First-principles data

- α-B2O3 (P3121): HSE06 electronic permittivity 2.64, refractive index 1.62, birefringence 0.019, reflectance below the gap 0.056, electronic polarisability 3.86 Å³ per formula unit; vs experiment: refractive index = 1.648 (hexagonal, at 589 nm), size of the birefringence = 0.033 (hexagonal)
- rhombohedral Zr2FeNiSb2 (R3m, rhombohedral): HSE06 electronic permittivity 17.6, refractive index 4.19, birefringence 0.013, reflectance below the gap 0.378, electronic polarisability 22.9 Å³ per formula unit
- orthorhombic BaSrMgSbP (Cmc2_1, orthorhombic): r2SCAN and r2SCAN+rVV10 electronic permittivity 8.01, ionic permittivity 6.73, refractive index 2.83, birefringence 0.047, reflectance below the gap 0.228, electronic polarisability 26.7 Å³ per formula unit
- MnAl2Se2S2 (C2): r2SCAN and HSE06 electronic permittivity 4.89, ionic permittivity 2.53, refractive index 2.21, birefringence 0.019, reflectance below the gap 0.142, electronic polarisability 22.1 Å³ per formula unit
- tetragonal terbium chromate(V) (I4_122, tetragonal): HSE06 electronic permittivity 4.07, refractive index 2.02, birefringence 0.217, reflectance below the gap 0.114, electronic polarisability 9.62 Å³ per formula unit
- orthorhombic AgMgCo2F8 (Amm2, orthorhombic): r2SCAN+U and HSE06 electronic permittivity 4.10, ionic permittivity 3.73, refractive index 2.02, birefringence 1.011, reflectance below the gap 0.115, electronic polarisability 17.7 Å³ per formula unit
- hexagonal strontium hexaaluminate (P6_3mc, hexagonal): r2SCAN electronic permittivity 3.08, ionic permittivity 7.58, refractive index 1.75, birefringence 0.005, reflectance below the gap 0.075, electronic polarisability 28.9 Å³ per formula unit; vs experiment: SrAl12O19 (P63/mmc): refractive index = 1.702 (at 589 nm, middle principal value)
- tetragonal CsAgO (I4/mmm, tetragonal): HSE06 electronic permittivity 3.50, refractive index 1.87, birefringence 0.156, reflectance below the gap 0.092, electronic polarisability 8.53 Å³ per formula unit
- monoclinic MoO(PO4) (Cc, monoclinic): HSE06 electronic permittivity 3.61, refractive index 1.90, birefringence 0.099, reflectance below the gap 0.096, electronic polarisability 9.63 Å³ per formula unit
- triclinic Ca3V2Si3O12 (P-1, triclinic): r2SCAN+U and PBEsol+U electronic permittivity 3.87, ionic permittivity 6.22, refractive index 1.97, birefringence 0.019, reflectance below the gap 0.106, electronic polarisability 25.7 Å³ per formula unit
- monoclinic Sm2Ta2O7Cl2 (C2/m, monoclinic): r2SCAN electronic permittivity 4.51, ionic permittivity 18.0, refractive index 2.12, birefringence 0.074, reflectance below the gap 0.130, electronic polarisability 24.2 Å³ per formula unit
- monoclinic WO(SO4)2 (P2_1/c, monoclinic): r2SCAN and r2SCAN+rVV10 electronic permittivity 2.81, ionic permittivity 2.15, refractive index 1.68, birefringence 0.088, reflectance below the gap 0.064, electronic polarisability 14.5 Å³ per formula unit
- orthorhombic LaMg2NbN4 (Pmn2_1, orthorhombic): HSE06 electronic permittivity 5.38, refractive index 2.32, birefringence 0.140, reflectance below the gap 0.158, electronic polarisability 17.0 Å³ per formula unit
- leningradite (PbCu3V2O8Cl2): r2SCAN and HSE06 electronic permittivity 4.41, ionic permittivity 10.8, refractive index 2.10, birefringence 0.131, reflectance below the gap 0.126, electronic polarisability 29.3 Å³ per formula unit; vs experiment: refractive index = 2.29 (leningradite, single crystal, at 589 nm, middle principal value)
- cubic CaMn3Sn4O12 (Im-3, cubic): HSE06 electronic permittivity 4.06, refractive index 2.01, birefringence 0.000, reflectance below the gap 0.113, electronic polarisability 28.7 Å³ per formula unit
- monoclinic Zn2CoTa2O8 (C2/c, monoclinic): r2SCAN+U and HSE06 electronic permittivity 4.25, ionic permittivity 13.4, refractive index 2.06, birefringence 0.068, reflectance below the gap 0.120, electronic polarisability 18.1 Å³ per formula unit
- monoclinic sodium trihydrogen selenite (P2_1/c, monoclinic): r2SCAN (remark: has imaginary modes) electronic permittivity 2.79, refractive index 1.67, birefringence 0.067, reflectance below the gap 0.063, electronic polarisability 12.8 Å³ per formula unit, highest polar longitudinal frequency 2829 cm-1
- rhombohedral LiTbSe2 (R-3m, rhombohedral): r2SCAN electronic permittivity 6.13, ionic permittivity 13.4, refractive index 2.47, birefringence 0.231, reflectance below the gap 0.180, electronic polarisability 14.1 Å³ per formula unit
- monoclinic Na2ZnB6O11 (C2/c, monoclinic): HSE06 electronic permittivity 2.43, refractive index 1.56, birefringence 0.085, reflectance below the gap 0.048, electronic polarisability 16.2 Å³ per formula unit
- rhombohedral Sr2Ti7O16 (R-3, rhombohedral): HSE06 electronic permittivity 5.53, refractive index 2.35, birefringence 0.078, reflectance below the gap 0.163, electronic polarisability 38.5 Å³ per formula unit
- BaNd2CoO5 (Immm): HSE06 electronic permittivity 4.22, refractive index 2.05, birefringence 0.029, reflectance below the gap 0.119, electronic polarisability 16.7 Å³ per formula unit
- rhombohedral MnIn2HfO6 (R3, rhombohedral): HSE06 electronic permittivity 4.10, refractive index 2.02, birefringence 0.060, reflectance below the gap 0.115, electronic polarisability 15.2 Å³ per formula unit
- tetragonal Ag2CuPSe4 (I-4, tetragonal): HSE06 electronic permittivity 8.04, refractive index 2.83, birefringence 0.004, reflectance below the gap 0.229, electronic polarisability 31.2 Å³ per formula unit
- monoclinic AuCrSe4 (P2/m, monoclinic): HSE06 electronic permittivity 12.2, refractive index 3.50, birefringence 0.749, reflectance below the gap 0.309, electronic polarisability 25.7 Å³ per formula unit